Calculated properties

Compound  Case  Method  Remark  Mean ICOHP for F-Si pairs where the added F binds to 1 Si [eV]  Mean fluorine–silicon bond order (ICOBI) for added fluorine bound to 1 Si
F-saturated Si(111) (one F bonded to each top Si atom) after 5.2 F per nm² has been adsorbed  1.15 nm² cell  r²SCAN+rVV10  a rebuilt layer, which a real surface needn't reach; from a provisional projection  -8.38  0.66